Calculated properties

[r²SCAN on HSE06 geometries] monoclinic zirconia (P2₁/c, No. 14), Ir-on-Zr substitution, charge +3, spin 2, about C1 symmetry, nucleus: Zr with 7 O at 2.04 to 2.26 Å, 3.23 Å from the atom with the most spin (remark: hardly checked against measurements for such a metal; the isotropic part is numerically unsure by about 3 MHz; the isotropic part lacks core polarization; in a test radical the isotropic part was over 25% off the all-electron value): ⁹¹Zr Fermi contact term A_iso = -4.37 MHz